First-principles data

PtCo₂Nb (P4/mmm, No. 123), +2% [110] uniaxial strain, lateral dimensions fixed / PBEsol / calculated band gap: 0.0 eV
marshite (CuI), relaxed from the Pc structure / HSE06 / calculated band gap: 2.7 eV [experiment: band gap 2.9 eV (298 K, direct)]